First-principles data

According to RPBE//rev-vdW-DF2, adsorbed CH$_2$CHC on CoSi(100) (mixed Co/Si termination, SiCl precoverage 9.4 nm⁻²) (supercell area of 1.17 nm²) (remark: the same calculation in rev-vdW-DF2 missed its lab check on clean surfaces; the layer rearranges into a higher form than its reference, and a lower one may exist) has a formation energy relative to CH$_4$(g) and H$_2$(g) of 7.77 eV and a ΔE$_{ads}$ relative to the clean surface (positive = weaker adsorption) of 3.46 eV.

According to HSE06 ΔSCF on r2SCAN+rVV10 geometries, a Si atom (bonded to 4 Cl, and to 2 O of the surface) of intact adsorbed SiCl4 on a-HfO$_2$ (6.7 OH/nm²) (coverage = 0.84/nm2) (remark: not checked against measurements; one small patch, and a learned potential made the glass; at best metastable, as a reacted form is lower) has an E$_B$(Si 2p3/2) − E$_B$(Si 2p3/2 of Si bonded to 4 Cl in gas-phase SiCl$_4$) of -2.45 eV.

According to LAK + a wind-force scattering model, the jump of one host Si atom into a neighboring Si vacancy in Mo$_5$Si$_3$ [I4/mcm, no. 140] (Si(8h) → equivalent site, d = 3.33 Å, fractional (Δx, Δy, Δz) = (0.17, -0.17, -0.5)) (remark: the same calculation in r2SCAN missed its lab check; the calculated sign isn't robust; its sign is often wrong in transition metals) has a wind effective charge–resistivity product K for current along the hop direction (negative if the atom is pushed with the electrons) of 1 micro-ohm cm.

According to HSE06, the (O$_{N}$ + V$_{N}$) complex in AlN (charge -1, spin 1/2, about Cs symmetry, nucleus: N with 4 Al at 1.88 to 2.01 Å, 2.01 Å from the atom with the most spin, mean of 2 alike) has a p-projected spin magnetization within the atom's PAW sphere of 0.019 electrons.

At the r²SCAN level, Fe on Ir's site at the antiphase boundary on (110) in AlIr [Pm$\bar{3}$m, no. 221] (shift vector 1/2[1$\bar{1}$1], laterally offset from the ideal fault structure) (remark: not checked against measurements; the reference site may not be converged; the guest's magnetic state differs between sites) shows a segregation energy at the site closest to the fault plane (negative = bound) of 0.276 eV and an E$_{seg}$ at the most stable site near the fault, negative for binding of 0.273 eV.

According to PBEsol, the polar o-phase of HfO$_2$ (space group Pca2_1) doped with Mo at 6.25% of cation sites and charge-balanced by vacancies on 3.12% of cation sites (fully relaxed, one Hf$_{29}$Mo$_2$O$_{64}$ special quasirandom structure (SQS), single-domain, x_1 along the long axis and x_3 along P, with P referenced to fluorite) (remark: not checked against measurements) has a piezoelectric strain constant d$_{33}$ of -2.4 pm/V, a piezoelectric strain constant d$_{31}$ of -5.8 pm/V, a piezoelectric strain constant d$_{32}$ of -1.8 pm/V, a piezoelectric strain constant d$_{15}$ of -3.9 pm/V, a piezoelectric strain constant d$_{24}$ of 7.0 pm/V and a thin-film piezoelectric coefficient d33,f along c, substrate-clamped of -4.59 pm/V.

At the HSE06-D3(BJ)//r2SCAN+rVV10 level, the reaction GeH4(g) → GeH3* + H* (dissociative adsorption) at the two atoms of one dimer (bare Si and bare Si) on clean (001)-oriented Si$_{0.75}$Ge$_{0.25}$ surface with a 2×1 surface unit cell (2.41 nm² supercell) (remark: r2SCAN+rVV10 missed its lab check on barriers; one random arrangement of the alloy) shows an activation barrier relative to the adsorbed state of 0.54 eV, an apparent activation energy (TS relative to the separated reactants) of -0.15 eV, a ΔE‡_rev of 2.26 eV and an effective energy barrier (largest climb from any state to any later state on the path) of 0.54 eV.

According to HSE06-D3(BJ)//r2SCAN+rVV10, the reaction H2(g) + CH3* → H* + CH4(g) (exchange with a surface group; the molecule's H atom bonds to the surface group's C atom, and the rest of the molecule stays on the surface) at a surface Ga atom on otherwise clean GaP(001)-2×4 with mixed dimers (a neighbouring P bears H, 2.36 nm² cell) (remark: not checked against measurements) has an activation barrier relative to the adsorbed state of 1.77 eV, an apparent activation energy (TS relative to the separated reactants) of 1.69 eV, a backward barrier from the adsorbed products of 2.25 eV and an energetic span δE, max(E$_j$ − E$_i$) with state j after state i, desorption included of 1.77 eV.

According to ωB97X-D3(BJ), gaseous Ru(acac)2(CO)2⁻ (doublet, anion of: bis(acetylacetonato)dicarbonylruthenium) has a Hirshfeld charge q(Ru) of 0.40 e, a Hirshfeld charge on each acetylacetonato ligand of -0.52 e, a Hirshfeld partial charge on each coordinated CO of -0.18 e, a Hirshfeld spin on Ru of 0.87, a Hirshfeld spin population on each acetylacetonato ligand of 0.08 and a ρ$_{spin}$ per CO ligand (Hirshfeld) of -0.01.

According to r²SCAN, N_O in amorphous In-Ga-Zn-O (In:Ga:Zn = 3:2:1) (charge +1, as N bonded to an O, with O bonded to In at 2.08 Å, In at 2.32 Å, and N bonded to Ga at 1.95 Å, Zn at 2.01 Å, In at 2.29 Å) (remark: a learned potential made the glass) has a d(O–N) of 1.524 Å, an ω$_{max}$ of the defect (harmonic, host fixed) of 752 cm^-1, a QTAIM charge of that O atom of -0.88 e and a QTAIM charge of that N atom of -0.86 e.

According to ωB97X-D3(BJ), gaseous AlCl (name: aluminium monochloride) has an Al–Cl distance of 2.139 Å.

According to B3LYP-D4/C-PCM, Si–O bond cleavage in Si(NHSiH$_3$)$_2$(OH)-OSiH$_3$ (silicon oxynitride cluster model) by H2O in aqueous solution (+3 explicit H2O, pure H2O, associative) (remark: this method missed its lab check) has a rise in G at 25 °C evaluated between the same two points as the ωB97M-V barrier of 93.0 kJ mol⁻¹.

At the r2SCAN+rVV10 level, a free-standing (-101) film of 8 cation layers cut from monoclinic (P21/c) Hf0.5Zr0.5O2 (Hf and Zr in alternate planes, 2×1 cell, bare) (remark: not checked against measurements) shows an E$_{surf}$ (mean of both faces) of 1.73 J/m2, an energy measured from that of the bulk P21/c monoclinic structure of 471.8 meV per cation and a magnitude of the vacuum potential step across the slab of 0.00 eV.

At the r2SCAN on HSE06 geometries level, the (N$_{C}$ + P$_{C}$) complex in 4H-SiC (4H polytype, charge +1, spin 1/2, on the hexagonal site of C and the hexagonal site of C, about C1 symmetry, nucleus: N with 4 Si at 1.88 to 1.90 Å, part of the defect, 1.88 Å from the atom with the most spin) (remark: sensitive to the k-mesh; in a test radical the isotropic part was over 25% off the all-electron value) shows an isotropic hyperfine parameter A$_{iso}$ of ¹⁴N of 53.0 MHz and a dipolar hyperfine coupling T of ¹⁴N (A∥ = A$_{iso}$ + 2T) of 1.48 MHz.

According to r2SCAN+rVV10, BMe3 adsorbed on hydroxylated anatase TiO2(001), with 4.7 terminal OH per nm² (molecular adsorption, coverage 0.78 nm⁻²) (remark: not checked against measurements; the real surface's reconstruction is left out) has a ΔE$_{ads}$ (negative means binding) of -0.51 eV.

According to RPBE//rev-vdW-DF2, the reaction Ta((CH3)3CN)(N(CH3)2)3* → Ta((CH3)3CN)(N(CH3)2)2* + N(CH3)2* on N-terminated ε-TaN(10-11) (remark: the top lies below the separated reactants or products) has an activation barrier relative to the adsorbed reactant of -0.06 eV and a transition-state energy referenced to the vapour-phase reactant of -1.10 eV.

According to r2SCAN+rVV10, the band of the Si-O stretch of O bonded to Hf and Si (mixed with the Hf-O stretch of O bonded to Hf and Si; one mode per cell) at the reacting site before the step O-HfCl3* + H2O → O-HfCl2(OH)* + HCl (earlier: HfCl4 binds at O-H and loses Cl as HCl) on Q³ α-cristobalite SiO$_2$(101) surface (4.9 SiOH nm⁻²) (1.6 nm² surface cell) has a mean bond length ⟨r⟩ of the stretching bonds of 1.620 Å, an axial component of the bond's Cartesian interatomic force constant of 23.5 eV/Å² and a portion of the band attributable to the stated motion of 54 %.

At the r2SCAN+rVV10 level, NH$_2$/Si(111):Cl, with each top-layer Si bonded to a single Cl (molecular adsorption, coverage 0.87 nm⁻²) (remark: distant slab atoms move, so it may depend on the cell's size; at best metastable, as a reacted form is lower in r2SCAN+rVV10) shows a slab deformation energy of 1.75 eV, a distortion energy of the adsorbate, E$_{dist}$,ads of 0.01 eV, an interaction energy between the deformed adsorbate and the deformed surface of -2.97 eV, a nonlocal dispersion contribution to the adsorption energy of -0.18 eV, a ΔZPE_ads of 0.23 eV and a maximum harmonic frequency of the adsorbate of 3321 cm^-1.

At the TASK level, a Si dangling bond (backed by one Ge, one O and one Si) with As in place of the Si near the interface of HfO2/SiO2 on Si0.75Ge0.25(001) strained to Si (0.6 Å from interface 1 into the Si$_{0.75}$Ge$_{0.25}$, whose upper (001) face abuts SiO$_2$) (remark: one site in one model; a metastable level in HSE06; the same calculation in HSE06 missed its lab check) shows a 0/-1 CTL relative to the Si$_{0.75}$Ge$_{0.25}$ VBM of 0.68 eV.

According to PBEsol, wurtzite-structure AlN with 8.33% of its cation sites occupied by B ((0001) film, equibiaxial strain +3%, one SQS realization, cell contents Al$_{44}$B$_4$N$_{48}$) (remark: not checked against measurements) has a stiffened longitudinal acoustic velocity along c of 10.26 km/s.

At the ωB97M-V//ωB97X-D3(BJ) level, the gas-phase abstraction GaF3 + H → GaF2 + HF shows an Eckart-barrier tunneling enhancement factor at the highest saddle point at 100 °C of 1.6, an Eckart-barrier tunneling enhancement factor at the highest saddle point at 200 °C of 1.3, an Eckart-barrier tunneling enhancement factor at the highest saddle point at 300 °C of 1.2 and an Eckart-barrier tunneling enhancement factor at the highest saddle point at 400 °C of 1.2.

According to rev-vdW-DF2, H2O adsorbed on Si-terminated NiSi2(111) (remark: this method missed its lab check on binding energies) has an adsorption free energy in the harmonic approximation at 200 °C and 10 Pa of 0.79 eV, an adsorption free energy in the harmonic approximation at 300 °C and 10 Pa of 1.00 eV and an adsorption free energy in the harmonic approximation at 400 °C and 10 Pa of 1.20 eV.

At the CCSD(T)//PBE0-D3(BJ) level, the gas-phase reaction SeH(OEt) → SeH(OH) + C2H4 (remark: not checked against measurements) shows a ΔH‡_298K for a single step of 246.4 kJ mol⁻¹.

At the r²SCAN level, Zr vacancy in Zr2Si [I4/mcm] (remark: not checked against measurements; uses lower magnetic states in which it wasn't relaxed) shows a saddle-point volume minus initial-state volume for a jump along c of 2.2 Å^3, a Vineyard attempt frequency along c of 12 THz and a modulus of the saddle-point imaginary phonon frequency for c-axis migration of 3.3 THz.

According to transition-state theory on HSE06-D3(BJ)//r2SCAN+rVV10, the reaction O-H* + MoCl5 → O-MoCl4* + HCl at a full inhibitor layer of (dimethylamino)trimethylsilane (bound by SiMe3(NMe2) + H* → SiC3H9* + C2H7N; 2.5 per nm²) on amorphous Si$_2$N$_2$O surface model with NH$_2$, OH and NH groups at respective areal densities of 1.7, 3.4 and 3.4 nm⁻² (1.18 nm² supercell, gas pressure 10 Pa) (remark: not checked against measurements; its edge-sharing tetrahedra may be unusually reactive; its electronic state is in doubt; one patch of a glass that a learned potential made; the slab has a lower form; with estimated vibrations) has a lg(r$_{net}$ / s⁻¹) per site, competing pathways excluded, T = 250 °C of -18.0, a lg(r$_{net}$ / s⁻¹) per site, competing pathways excluded, T = 400 °C of -14.1 and a lg(r$_{net}$ / s⁻¹) per site, competing pathways excluded, T = 550 °C of -11.6.

According to r2SCAN+rVV10, the reaction SiMe3(NMe2) → C5H14NSi* + H* (by C-H scission; SiMe3(NMe2) = (dimethylamino)trimethylsilane) on bare copper(100) (surface cell area 1.01 nm²) (remark: this method missed its lab check on barriers) has an activation energy from the adsorbed state of 1.14 eV and an apparent barrier (transition state vs. separated reactants) of 0.06 eV.

According to r2SCAN-D4/SMD//B3LYP-D4 with 12 explicit outer waters, the aqueous conversion of [Ti(OH)$_4$(H$_2$O)$_2$] and C$_4$H$_6$O$_5$ into [Ti(C$_4$H$_3$O$_5$)(OH)(H$_2$O)$_2$] with elimination of 3 H$_2$O (ligand, in any protonation state: L-malate) (remark: not checked against measurements, and ωB97M-V/SMD's mean absolute error on binding constants is 1.8 log units) has a log K at 25 °C of 9.4.

At the LC-ωPBE-D3(BJ)/SMD//B3LYP-D4 level, the aqueous cleavage of the Si-O bond of SiH(OH)2-OSiH3 (a cluster model of hydrogen silsesquioxane) by acid hydrolysis with H3O⁺ (3 further explicit waters, etchant at 1 mol/L, associative path) (remark: this method missed its lab check; the change with temperature is unreliable; probably too high, as the hydronium must stay beside the bond) shows a log10 k (Eyring, per bond, k in s⁻¹, 80 °C, 1 M etchant) of -1.4 and a log10 k (Eyring, per bond, k in s⁻¹, 160 °C, 1 M etchant) of -0.6.

At the r2SCAN-D4//ωB97X-D3(BJ) level, the reaction Fe(C$_2$H$_4$)(CO)$_3$(g) + e⁻ → Fe(C$_2$H$_4$)(CO)$_2$(g) + CO⁺(g) + 2e⁻ (remark: not checked against measurements; a ground state's spin is unsure) shows a minimum energy thermochemically required for the reaction at 0 K of 15.47 eV.

At the rev-vdW-DF2//r2SCAN+rVV10 level, the reaction Mo(PhEt)2 → C16H19Mo* + H* (by C-H scission; Mo(PhEt)2 = bis(ethylbenzene)molybdenum) at a full inhibitor layer of butanal (bound by butanal → C4H7O* + ½ H2; 5.9 per nm²) on bare molybdenum(110) (surface cell area 1.54 nm²) (remark: not checked against measurements; an unconfirmed saddle) shows an apparent barrier (transition state vs. separated reactants) of 2.62 eV, an activation energy from the adsorbed state of 3.19 eV and a transition-state energy difference between the inhibited and uninhibited surfaces (inhibited − uninhibited, each at its best site) of 5.70 eV.

According to HSE06 ΔSCF on r2SCAN+rVV10 geometries, a surface O atom (bonded to 2 Sn, and to Mo of the adsorbate; level with the adsorbate-free surface's top heavy atom) beside the adsorbed product of the step MoO2Cl2 → MoO2Cl* + Cl* on bare rutile SnO2(110) (coverage 0.78 per nm²) (remark: its lab check passed, but had no case like this; the product may have lower forms) has a BE(O 1s) relative to E$_{vac}$ of the surface prior to adsorption (single-line experimental calibration) of 536.81 eV and an oxygen 1s core-electron binding energy shift (ΔCEBE) from the same level in the substrate of -0.20 eV.

At the ωB97X-D3(BJ) level, gaseous SMe⁺ (triplet, cation of: methanethiyl radical) shows a zero-point vibrational energy (ZPVE) of 0.968 eV, a lowest vibrational frequency in the harmonic approximation of 784 cm^-1 and a max. harmonic vib. freq. of 3081 cm^-1.